DFT results

MoRuRhSi (I4/mmm) was studied in r²SCAN (remark: doubtful: the cell and its end members may not have kept one structure), where its formation energy referenced to the P4/mmm phases of MoRu2Si and MoRh2Si equals -27.77 meV atom⁻¹.